With transition-state theory on rev-vdW-DF2//r²SCAN+rVV10 (no better than guessing on published processes), we obtain for the initial uptake of MoCl5 after the inhibitor aniline (100 Pa; a full layer wherever it stays) on bare Mo(110) versus dried amorphous SiO2, with strained, exposed Si and 1.4 free OH per nm² (gas-phase precursor at a pressure of 10 Pa) (remark: this method missed its lab check on sticking probabilities; first steps on ideal surfaces, not a film's selectivity; one patch of a glass that a learned potential made; the limits are for a further step that takes 1 s or no time; the slab has a lower form; this approach missed its lab check on selectivity; uptake on dried SiO2 is rough) a lower limit of log10 of the uptake rate on Mo(110) over that on dried SiO2 (250 °C) of -2.9, a lower limit of log10 of the uptake rate on Mo(110) over that on dried SiO2 (550 °C) of -3.6, a upper limit of log10 of the uptake rate on Mo(110) over that on dried SiO2 (250 °C) of 0.0 and a upper limit of log10 of the uptake rate on Mo(110) over that on dried SiO2 (550 °C) of -2.0.